First-principles data

GaN (gallium(III) nitride), biaxial ε∥ = +1.5%, (0001) plane | PBEsol | static dielectric constant ε0: 10.8 [experimental value: unstrained GaN (hexagonal, P63mc): static permittivity = 9 (298 K)]
WMoTe4 (P-6m2) | PBE+D3(BJ) (remark: doubtful) | static dielectric constant ε0: 18.6
Na3CaLaSe4 (P-43m, No. 215) | PBEsol (remark: doubtful) | static dielectric constant ε0: 7.8
BC2N (P222_1, No. 17) | PBE | static dielectric constant ε0: 6.7
β-sodium disulfide | PBEsol (remark: doubtful) | static dielectric constant ε0: 7.9
alpha-quartz-type aluminium phosphate, keeping the GaPO4 lattice | PBEsol | static dielectric constant ε0: 4.7 [experimental value: AlPO4 (P3121): static permittivity = 4.48 (single crystal, along c, clamped (constant strain))]
MgCdIn4O8 (F-43m) | PBEsol | static dielectric constant ε0: 10.1
ordered Sc0.5In0.25Al0.25N (Cmmm, No. 65) | PBE (remark: doubtful) | static dielectric constant ε0: 50.9
AgNCO (R3m, No. 160) | PBEsol | static dielectric constant ε0: 6.6
zinc-blende CdS (F-43m) | PBE (remark: doubtful) | static dielectric constant ε0: 10.3 [experimental value: CdS (wurtzite, P63mc): static permittivity = 9.12 (one of two listed values)]
Al2PAs (R3m) | PBEsol | static dielectric constant ε0: 11.0
LiNbTeO6 (R3, No. 146) | PBE | static dielectric constant ε0: 29.9
phoenicochroite (CrPb2O5), uniaxial strain ε = +1.6% along [100] | r2SCAN | static dielectric constant ε0: 27.4
ordered Mg0.25Zn0.75O (Pmm2, No. 25), biaxial ε∥ = -1.5%, (001) plane | PBE (remark: doubtful) | static dielectric constant ε0: 9.0
anatase-type stannic oxide | PBEsol | static dielectric constant ε0: 9.6 [experimental value: SnO2 (cassiterite, P42/mnm): static permittivity = 13 (natural mineral, dielectric-liquid separation method)]
antifluorite lithium telluride, external pressure of 4 GPa | PBEsol | static dielectric constant ε0: 7.3
ordered Ge0.75Si0.25O2 (R-3, No. 148), biaxial ε∥ = -2.4%, (0001) plane | PBEsol | static dielectric constant ε0: 19.1
ordered WS0.5Se1.5 (P3m1, No. 156), biaxial ε∥ = -0.75%, (0001) plane | PBE+D3(BJ) | static dielectric constant ε0: 13.0
SnGeO4 (Cmmm), -2% biaxial strain in the (001) plane | PBEsol (remark: doubtful) | static dielectric constant ε0: 13.5
alpha-GaPO4 (P3121) | PBE | static dielectric constant ε0: 5.8 [experimental value: static permittivity = 6.1 (α, single crystal, along a, 298 K)]
ordered Ge0.5Si0.5C (P-6m2, No. 187), uniaxial strain ε = +1% along [0001] | PBE+D3(BJ) | static dielectric constant ε0: 15.0
YLu2F9 (P-3m1, No. 164) | PBEsol | static dielectric constant ε0: 10.4
HfSnO4 (Cmmm), +3% biaxial strain in the (001) plane, other dimensions held | PBE | static dielectric constant ε0: 22.1
4H-SiC (P63mc), at 4 GPa | PBEsol | static dielectric constant ε0: 10.5 [experimental value: SiC (4H, P63mc) at ambient pressure: static permittivity = 9.66 (300 K)]